First-principles data

When a (110) film of Tl5BiTe4 (about 9 Å thick (on the ordered crystal's own axes)) is calculated with GGA-PBEsol, the ionization potential (IP) is 4.53 eV.
We ran HSE06 hybrid DFT on a 2D sheet of W₂SnS₅Te (space group Cm) (1L) (remark: doubtful) and found that its ionization potential (IP) is 6.16 eV.
We ran r²SCAN+D3(BJ)-ATM on the (001) surface of Ti2GeO6 (space group P42/mnm) (4.4 Å film) and found that its ionization potential (IP) is 5.26 eV.
When the (100) facet of SrS₃ (space group Aea2) (10.1 Å thick) is calculated with rSCAN, the ionization potential (IP) is 4.69 eV.
We ran DFT-LDA on the (100) surface of CaPtH4 (space group Immm) (5.8 Å film) and found that its ionization potential (IP) is 5.21 eV.
We ran HSE06 hybrid DFT on the (100) surface of In3Al2PAs4 (space group Imm2) (6.2 Å film) and found that its ionization potential (IP) is 5.47 eV.
We ran HSE12+SOC on the (001) facet of Y₂PbTe₄ (space group C2/m) (6.8 Å thick) and found that its ionization potential (IP) is 5.93 eV.
When the (112̄0) facet of ordered AlP₀.₅As₀.₂₅Sb₀.₂₅ (space group P3m1) (8.0 Å thick) is calculated with r2SCAN meta-GGA, the ionization potential (IP) is 5.40 eV.